## BaHSI (P63mc), neutral H vacancy (V_H), periodic cell with 32 atoms
DFT-PBEsol results
remark: doubtful: differences from other cells or methods may come from unequal k-meshes, smearings or other settings
largest spin moment on one atom: 0.697 μB

## SrRhF6 (R-3m)
PBEsol+SOC results
largest spin moment on one atom: 0.585 μB
largest orbital moment on one atom, in size: 0.438 μB

## AlCrSe3 (Cmc21), two-dimensional crystal, 2 layers thick
vdW-DF-cx results
largest spin moment on one atom: 2.991 μB

## TaFeSr2O6(010) slab (P21/c), 8.4 Å thin film
DFT-PBEsol results
remark: not the ground state
largest spin moment on one atom: 3.798 μB